Simulation summary

HSE run on In4AlP5(100) in I-4m2, 4.1 Å film finished: avg. NN distance r_NN = 2.430 angstrom, film thickness (nucleus to nucleus) = 2.655 angstrom, minimum interatomic distance = 2.282 angstrom
HSE run on V2Mo, (110) film, about 11 Å thick, with Ge for the outermost V finished: vacuum work function = 4.2 eV
optB88-vdW run on Mo2ReSSe5 in Cm, free-standing 2D crystal, 1 layer (remark: doubtful: it includes the strain energy of another functional's geometry) finished: enthalpy of formation = -0.4 eV per atom
GGA-PBEsol run on hexagonal uranium disilicide(11-20), 6.0 Å film finished: electronic density of states near the Fermi level (within about 0.2 eV) = 2.117 states/eV per atom, spin polarisation of the electronic states near the Fermi level = 60.05 %, highest spin magnetic moment among all atomic sites = 1.746 μ_B
HSE03 run on LuWO4(010) in P2/c, 16.4 Å film (remark: doubtful: it includes the strain energy of another functional's geometry) finished: surface energy per unit area = 0.6 J/m2
MS1 run on Nb2Pt(101) in I4/mcm, 12.0 Å film finished: vacuum work function = 4.3 eV
r2SCAN+rVV10 run on WMo2VS8 in P-6m2, neutral S vacancy (site 4 of 4), 36-atom cell finished: electronic density of states near the Fermi level (within about 0.4 eV) = 0.137 states/eV per atom, spin polarisation of the electronic states near the Fermi level = -8.48 %, cell spin magnetic moment = 1.155 μ_B, highest spin magnetic moment among all atomic sites = 0.333 μ_B
r2SCAN+rVV10 run on CaMgGe(100) in Pnma, 11.1 Å film finished: calculated band-gap energy = 0.3 eV